Computed values

| Formula | Case | Method | Remark | Result |
|---|---|---|---|---|
| InGaZnO4 in the amorphous phase | In atom (neighbours O at 2.11, 2.12, 2.20 and 2.24 Å; H at 1.78 Å; nearest metal Zn at 3.01 Å; 1.78 Å from the defect) at an O vacancy holding one H (charge -1; as H on metal; the missing O was bonded to 2 In and 1 Zn; nearest metals In at 2.0 Å, In at 2.1 Å, Zn at 2.4 Å, Ga at 2.8 Å and Ga at 2.9 Å) | HSE06 on r²SCAN geometries | such values missed their lab check, which had only other elements; a learned potential made the glass; metals trap two of the electrons, and in HSE06 such forms are almost never as stable as charge +1 | nuclear quadrupole interaction constant C_Q(¹¹⁵In) 318 MHz; ηQ 0.31 |
| layer of adsorbed NO on Si-terminated hexagonal MoSi2(10-11) | 1.07 nm² cell | rev-vdW-DF2 | not checked against measurements | average adsorption energy per adsorbate at a coverage of 1.9 nm⁻² (negative if bound) -2.46 eV; average adsorption energy per adsorbate at a coverage of 2.8 nm⁻² (negative if bound) -2.40 eV |
| amorphous SiO2 after drying, with 1.4 free OH/nm² and exposed, strained Si centers | C atom (in C5H9O2; bonded to 2 O and C) of reacted tBuCOOH (split into C5H9O2 (on Si) and H (on O)), coverage 0.69 per nm² | r²SCAN ΔSCF on r²SCAN+rVV10 geometries | not checked against measurements; one small patch, and a learned potential made the glass; the surface is metastable, as it has a lower form; other products may be lower | initial-state part of the C 1s shift (relative to C bonded to 2 O and C in gaseous tBuCOOH) 1.14 eV |
| (2×1)-reconstructed Si(100) surface with each dimer capped by one NH2 and one H and all NH2 on the same side of the row | band of the bend of NH bonded to two Si (mixed with the wag of NH2 bonded to Si; the lower in wavenumber of 2 such; one mode per cell) at the reacting site after the step N-H* + SiMe3(NMe2) → N-SiMe3* + HNMe2, 1.2 nm² cell | r²SCAN+rVV10 | the product may have lower forms | vibrational frequency in the harmonic approximation 540 1/cm; harmonic frequency with H replaced by D 412 1/cm |
| W (110), bare | reaction [S]* + Ta(NMe2)5 → NMe2* + [S]Ta(NMe2)4 (Ta(NMe2)5 = pentakis(dimethylamido)tantalum) at a full inhibitor layer of butanethiol (bound by BuSH → C4H9* + S* + ½ H2; 2.7 per nm²), 1.48 nm² cell, gas at 10 Pa | transition-state theory on r²SCAN+rVV10 | not checked against measurements; with estimated vibrations | log10(ν / s⁻¹) of the reaction out of the adsorbed state at 250 °C 9.6; log10 k_fwd (k_fwd in s⁻¹, adsorbed reactant) at 250 °C -16.8 |
| diamond (C) | chlorine substitutional (Cl_C), in its lowest form at each charge | r2SCAN meta-GGA | the spin is unsure | trap level Et − Ev (0/-) 3.42 eV; dε(0/-1)/dP, referenced to the VBM 3 meV/GPa; pressure derivative of the (0/-1) level depth below the conduction-band minimum 2 meV/GPa |
| the reaction H2O* → OH* + H* on Ru(0001) precovered with 1.9 (EtCp) per nm² | 1.59 nm² cell | harmonic transition-state theory on r²SCAN+rVV10//rev-vdW-DF2 | the same calculation in rev-vdW-DF2 missed its lab check on clean surfaces' barriers | log10 of the rate constant of the forward reaction in s⁻¹ at 200 °C 7.7; log10 of the rate constant of the forward reaction in s⁻¹ at 300 °C 8.5; log10 of the rate constant of the forward reaction in s⁻¹ at 400 °C 9.1; common logarithm of the rate constant of the back reaction in s⁻¹ per site, at 300 °C and unit coverages 2.8 |
| Pca2_1 Hf0.5Zr0.5O2 (111) slab in vacuum (5 cation layers) | polar axis c, Hf and Zr in alternate planes, with 6 H2O taken up on each face per 45 Å² cell | r²SCAN+rVV10 | not checked against measurements; some molecules are loosely bound and turn easily; sensitive to the arrangement of H; the k-mesh can miss a band edge | electron affinity (EA) based on the bulk conduction band edge, on the face with positive polarisation charge 0.50 eV; electron affinity (EA) based on the bulk conduction band edge, on the face with negative polarisation charge 3.25 eV |
| CH3O adsorbed on Si-terminated PtSi(011) (axes b < a < c) | - | r²SCAN+rVV10//rev-vdW-DF2 | the same calculation in rev-vdW-DF2 missed its lab check | formation energy taking CH4(g), H2O(g) and H2(g) as reference states -0.58 eV |
| the reaction MoO3* → MoO2* + O* on Mo(110) | - | optB88-vdW//rev-vdW-DF2 | the same calculation in rev-vdW-DF2 missed its lab check | transition-state energy relative to the adsorbed reactant 0.29 eV; apparent activation barrier, referenced to the gas-phase reactant -5.87 eV |
| unsupported (112) nanosheet comprising 8 cationic layers of t-HfO2 (P42/nmc) | indexed on a 3.6 × 3.6 × 5.2 Å cell, bare | one-shot HSE06 on r²SCAN+rVV10 orbitals and geometries | not checked against measurements; it may have no barrier to the lower form; only metastable; the k-mesh can miss a band edge | E_vac − E_VBM at the surface with the higher E_vac 6.36 eV; ionization energy of the surface with the lower vacuum level 6.33 eV; electron affinity χ on the side with the higher vacuum level 1.27 eV; electron affinity of the surface with the lower vacuum level 1.25 eV; theoretical bandgap energy (counting any surface states) 5.09 eV |
| Si dangling bond backed by two C and one N near the nitrided SiO2/4H-SiC(11-20) interface | 0.6 Å into the 4H-SiC from interface 2, total charge 0, reaction: Si• + H2 → Si-H + H | RPBE | one path at one site in one model; a doubtful saddle; no saddle lies above both ends; the same calculation in HSE06 missed its lab check | apparent activation energy relative to the separated neutral dangling bond and gas-phase H2 1.34 eV |
| gaseous GaMeCl2 | name: dichloro(methyl)gallium | ωB97M-V//ωB97X-D3(BJ) | - | IP_vert 11.10 eV |
| gaseous ReOBr | name: bromooxorhenium | PBE0-D3(BJ)//ωB97X-D3(BJ) | not checked against measurements | IP_vert 8.75 eV; adiabatic ionization energy (AIE) 8.71 eV; vertical EA 1.74 eV; adiabatic EA 2.01 eV; VDE of the anion 2.20 eV |
| reaction Al(CH3CH(CH2)CH3)* + H* → Al* + CH3CH(CH3)CH3* on Al-terminated θ-CuAl2(001) | - | rev-vdW-DF2 | this method missed its lab check; a lower minimum lies just before the saddle | activation energy relative to the separately adsorbed reactants 1.31 eV |
| β-Si3N4(0001) with NH2 and NH coverages of 6.0 and 6.0 nm⁻² | band of the antisymmetric Si-N stretch of NH bonded to two Si (mixed with the rock of NH2 bonded to Si; one mode per cell) at the reacting site after the step N-H* + Hf(NEtMe)4 → N-Hf(NEtMe)3* + HNEtMe, 1.5 nm² cell | DFT (PBEsol) | not checked against measurements; the product may have lower forms | IIR per cell (E ⊥ surface) 9.3 km/mol |
| second transition state in the aqueous cleavage of the Si-O bond of SiH2(OH)-OSiH3 (a cluster model of hydrogen silsesquioxane) by water (helped by H3PO4) | 3 further explicit waters, etchant at 1 mol/L, associative path; at this point: Si-O breaks and 4 H transfers | ωB97M-V/SMD//B3LYP-D4 | - | Si–O(leaving group) Wiberg bond index 0.43; q_IAO(central Si) 1.34 e; partial charge on the leaving oxygen from intrinsic atomic orbital analysis -0.98 e |
| substitutional Sb on the Mo site in freestanding 2H-MoTe2 monolayer | - | r²SCAN+rVV10 | such values missed their lab check | trap level Et − Ev (0/-) 0.71 eV; trap depth Ec − Et (0/-) 0.46 eV; absolute (0/-1) transition level (vacuum level = 0) -4.36 eV; trap level Et − Ev (-/2-) 1.53 eV; trap depth Ec − Et (-/2-) -0.36 eV; absolute (-1/-2) transition level (vacuum level = 0) -3.55 eV |